{"compound": "ZnCdS2", "space_group": "Pmmn", "system": "4/4 superlattice", "method": "r2SCAN", "ρ [g cm⁻³]": 5.485, "average nearest-neighbor distance [Å]": 2.569, "a [Å]": 3.685, "lattice parameter b [Å]": 5.310, "c-axis length [Å]": 14.97, "average distance from Cd to its 6 nearest neighbors [Å]": 2.700}